Si (Fd-3m, cubic), Mn interstitial at the perfect 60° dislocation, Burgers vector 1/2⟨110⟩, line along ⟨110⟩, glide plane (111), core structure: glide set, with a 5/7 ring and its core atoms paired along the line, one defect per 15.4 Å of line; r2SCAN meta-GGA (remark: this method missed its lab check); segregation energy to the dislocation with EF at VBM + 0.21 eV, sign chosen so that positive means attraction 0.59 eV; segregation energy to the dislocation with EF at VBM + 0.34 eV, sign chosen so that positive means attraction 0.59 eV
InP (F-43m, cubic), As_In substitutional defect at a 90° Shockley partial with In core, Burgers vector 1/6⟨112⟩, line along ⟨110⟩, glide plane (111), core structure: glide set, with the double-period reconstruction, one defect per 16.7 Å of line; r2SCAN meta-GGA (remark: this method missed its lab check in Si; includes the potential of a charged line, which depends on the cell); binding energy to the dislocation, positive if they attract, Fermi level 64% of the way up the gap, charge +2 at the core and +1 in the bulk 1.80 eV; binding energy to the dislocation in charge state +2 (positive = attractive) 2.14 eV; binding energy to the dislocation in charge state +1 (positive = attractive) 1.58 eV
GaAs (F-43m, cubic), Ni_Ga substitutional defect at a 90° Shockley partial with Ga core, Burgers vector 1/6⟨112⟩, line along ⟨110⟩, glide plane (111), core structure: glide set, with the double-period reconstruction, one defect per 16.0 Å of line; r2SCAN meta-GGA (remark: this method missed its lab check in Si); segregation energy to the dislocation with EF at VBM + 0.21 eV, sign chosen so that positive means attraction 1.04 eV; segregation energy to the dislocation with EF at VBM + 0.82 eV, sign chosen so that positive means attraction 0.24 eV
SiC (P63mc), B on Si's site at the C core of the basal 90° Shockley partial, 4H polytype, Burgers vector 1/3⟨1-100⟩, line along ⟨11-20⟩, glide plane (0001), core structure: glide set, with the single-period reconstruction, one defect per 12.3 Å of line; HSE06 on r²SCAN geometries (remark: the same calculation in r2SCAN missed its lab check in Si); binding energy to the dislocation in charge state -1 (positive = attractive) 0.52 eV; binding energy to the dislocation in charge state 0 (positive = attractive) 1.65 eV